Calculated properties

## amorphous InGaZnO4 (cooled at 270 K/ps), O atom (bonded to 1 In, 2 Ga and 1 Zn; 3.12 Å from the defect) at an O vacancy holding one H (charge -1; as H on metal; the missing O was bonded to 1 In, 1 Ga and 1 Zn; nearest metals Zn at 1.5 Å, Ga at 2.0 Å, In at 2.8 Å, In at 3.2 Å and Ga at 3.3 Å)
LAK on r2SCAN geometries results
remark: such values missed their lab check; a learned potential made the glass; it may ionize in a larger cell; metals trap two of the electrons, and in HSE06 such forms are almost never as stable as charge +1; the sign means little, as η is near 1
¹⁷O NMR quadrupolar coupling parameter C_Q: 2.05 MHz